First-principles data

formula & symmetry & case & functional & remark & result \\
\hline
AgLaBaSe$_2$S & Cmcm, orthorhombic & N$_{S}$ defect & r2SCAN+rVV10 with HSE06 band edges & - & N$_{unpaired}$ (q = 0) 1; N$_{unpaired}$ (q = -1) 0.00 \\
AlVO4 & C2/m & V on Al's site & r2SCAN with HSE06 band edges & - & N$_{unpaired}$ (q = +2) 0.00; N$_{unpaired}$ (q = +1) 1; N$_{unpaired}$ (q = 0) 2; N$_{unpaired}$ (q = -1) 3 \\
Y$_2$K$_5$Si$_4$O$_{13}$F & P2$_1$/m, monoclinic & V$_{K}$ defect, on the 2e position, fractional coordinates 0.3, 0.25, 0.49 & r2SCAN with HSE06 band edges & further charges may be stable & N$_{unpaired}$ (q = 0) 1; N$_{unpaired}$ (q = -1) 0.00 \\
RbAuBr4 & P21/c & F on Br's site, site 4e at 0.11 0.01 0.38 & r2SCAN+rVV10 with HSE06 band edges & - & N$_{unpaired}$ (q = +1) 1; N$_{unpaired}$ (q = 0) 0.00 \\
ScPSe$_3$S & P$\bar{1}$, triclinic & F$_{Se}$ defect, Wyckoff position 2i (0.12, 0.54, 0.79) & r2SCAN+rVV10 with HSE06 band edges & - & N$_{unpaired}$ (q = +1) 0.00; N$_{unpaired}$ (q = 0) 1; N$_{unpaired}$ (q = -1) 0.00 \\
RbDyS2 & R-3m & S vacancy & r2SCAN+rVV10 with HSE06 band edges & further charges may be stable & N$_{unpaired}$ (q = +2) 0.00; N$_{unpaired}$ (q = +1) 1; N$_{unpaired}$ (q = 0) 0.00 \\
La2CuGaSe5 & Cmc21 & Zr on La's site, site 4a at 0 0.12 0 & r2SCAN+rVV10 with HSE06 band edges & further charges may be stable & N$_{unpaired}$ (q = +1) 0.00; N$_{unpaired}$ (q = 0) 1 \\
ErNaO$_2$ & C2/c, monoclinic & F$_{O}$ defect, on the 8f position with (x, y, z) = (0.21, 0.44, 0.21) & r2SCAN with HSE06 band edges & further charges may be stable & N$_{unpaired}$ (q = +1) 0.00; N$_{unpaired}$ (q = 0) 1 \\
α-SnS & Pnma & interstitial Sn & r2SCAN+rVV10 with HSE06 band edges & - & N$_{unpaired}$ (q = +4) 0.00; N$_{unpaired}$ (q = +3) 1; N$_{unpaired}$ (q = +2) 0.00; N$_{unpaired}$ (q = 0) 0.00; N$_{unpaired}$ (q = -2) 0.00 \\
orpiment (arsenious sulfide) & - & Ge$_{As}$ defect, on the 4e position, fractional coordinates 0.38, 0.18, 0.01 & r2SCAN+rVV10 with HSE06 band edges & - & N$_{unpaired}$ (q = +1) 0.00; N$_{unpaired}$ (q = 0) 1; N$_{unpaired}$ (q = -1) 0.00 \\
Ca$_5$Si$_2$N$_6$ & C2/m, monoclinic & Al$_{Si}$ defect, Wyckoff position 4i (0.33, 0, 0.43) & r2SCAN with HSE06 band edges & further charges may be stable & N$_{unpaired}$ (q = 0) 1; N$_{unpaired}$ (q = -1) 0.00 \\
YGG & Ia$\bar{3}$d, cubic & F$_{O}$ defect & r2SCAN with HSE06 band edges & - & N$_{unpaired}$ (q = +1) 0.00; N$_{unpaired}$ (q = 0) 1; N$_{unpaired}$ (q = -1) 0.00 \\
Ga$_6$Sr$_5$O$_{14}$ & P2$_1$/c, monoclinic & Ga$_{Sr}$ defect, on the 4e position, fractional coordinates 0.16, 0.09, 0.47 & r2SCAN with HSE06 band edges & - & N$_{unpaired}$ (q = +1) 0.00; N$_{unpaired}$ (q = 0) 1; N$_{unpaired}$ (q = -1) 0.00 \\
ZnSiAsP & I2$_1$2$_1$2$_1$, orthorhombic & V$_{Si}$ defect & r2SCAN with HSE06 band edges & further charges may be stable & N$_{unpaired}$ (q = +2) 0.00; N$_{unpaired}$ (q = +1) 1; N$_{unpaired}$ (q = 0) 0.00; N$_{unpaired}$ (q = -3) 1 \\
barium borophosphate & P3$_2$21, trigonal & C$_{O}$ defect, crystallographic site 6c, frac. coords. [0.14, 0.32, 0.96] & r2SCAN with HSE06 band edges & - & N$_{unpaired}$ (q = +2) 0.00; N$_{unpaired}$ (q = +1) 1; N$_{unpaired}$ (q = 0) 0.00; N$_{unpaired}$ (q = -1) 1; N$_{unpaired}$ (q = -2) 0.00 \\
corundum-type Ta$_2$Mg$_4$O$_9$ & - & Al$_{Mg}$ defect, 4d (1/3, 2/3, z) with z = 0.31 & r2SCAN with HSE06 band edges & further charges may be stable & N$_{unpaired}$ (q = +1) 0.00; N$_{unpaired}$ (q = 0) 1 \\
MoIn$_6$O$_{12}$ & R$\bar{3}$, rhombohedral & In$_{i}$ defect & r2SCAN with HSE06 band edges & further charges may be stable & N$_{unpaired}$ (q = +3) 0.00; N$_{unpaired}$ (q = +2) 1 \\
TiSn7O16 & Immm & Al on Sn's site, site 4i at 0 0 0.25 & r2SCAN with HSE06 band edges & - & N$_{unpaired}$ (q = +1) 0.00; N$_{unpaired}$ (q = 0) 1; N$_{unpaired}$ (q = -1) 0.00 \\
SrSc2(SeO3)4 & P-1 & O vacancy, site 2i at 0.15 0.65 0.9 & r2SCAN with HSE06 band edges & further charges may be stable & N$_{unpaired}$ (q = +2) 0.00; N$_{unpaired}$ (q = +1) 1; N$_{unpaired}$ (q = 0) 0.00 \\
zinc antimonate & P4$_2$/mnm, tetragonal & V$_{Zn}$ defect & r2SCAN with HSE06 band edges & further charges may be stable & N$_{unpaired}$ (q = +2) 0.00; N$_{unpaired}$ (q = -1) 1; N$_{unpaired}$ (q = -2) 0.00 \\
bridgmanite (magnesium metasilicate) & Pnma, orthorhombic & Cl$_{O}$ defect, crystallographic site 4c, frac. coords. [0.47, 0.25, 0.6] & r2SCAN with HSE06 band edges & - & N$_{unpaired}$ (q = +1) 0.00; N$_{unpaired}$ (q = 0) 1 \\
rock salt barium monoselenide & Fm$\bar{3}$m, cubic & Ba$_{i}$ defect & r2SCAN+rVV10 with HSE06 band edges & further charges may be stable & N$_{unpaired}$ (q = +2) 0.00; N$_{unpaired}$ (q = +1) 1 \\
CdKSb & P4/nmm, tetragonal & Sb$_{i}$ defect & r2SCAN+rVV10 with HSE06 band edges & - & N$_{unpaired}$ (q = +1) 0.00; N$_{unpaired}$ (q = 0) 1 \\
zinc oxysulphate & P2$_1$/m, monoclinic & Li$_{i}$ defect & r2SCAN with HSE06 band edges & further charges may be stable & N$_{unpaired}$ (q = +1) 0.00; N$_{unpaired}$ (q = 0) 1 \\